DFT results

ordered In₀.₅Ga₀.₅As (Pmc2₁) | PET-OMat-S (machine-learned potential) | atomic volume 26.6 Å^3/atom